First-principles data

At the DFT (r2SCAN) level, silver diffusion via vacancies in Ti$_2$AlN (P6$_3$/mmc, hexagonal) (on Al's site, paired with a vacancy of Al) shows a magnetic moment of Ag at the transition state of 0 Bohr magnetons, a relaxation volume at the saddle point of 5.1 Å³, a shortest Ag-Ti interatomic distance at the saddle point of 2.84 Å and a shortest Ag-Al interatomic distance at the saddle point of 2.90 Å.